Simulation summary

| Crystal | Symmetry | Case | Theory | Result |
|---|---|---|---|---|
| tetragonal CuBeP (copper beryllium phosphide) | P4/nmm, tetragonal | - | WC | near-Fermi-level density of states (DOS, window half-width ≈ 0.2 eV) 0.155 states/eV per atom |
| tetragonal Hf-Ta compound HfTa | P4/mmm, tetragonal | lattice fixed to that of NbTa | LDA | near-Fermi-level density of states (DOS, window half-width ≈ 0.2 eV) 1.360 states/eV per atom |
| PtCrSTe | R3m | - | vdW-DF-cx | near-Fermi-level density of states (DOS, window half-width ≈ 0.2 eV) 0.476 states/eV per atom; average v_F 3.937 10⁵ m/s; DOS spin polarization near E_F 63.88 %; maximum local spin moment 2.812 μ_B |
| Ag2CuSn | Pm | - | PBEsol | near-Fermi-level density of states (DOS, window half-width ≈ 0.2 eV) 0.274 states/eV per atom |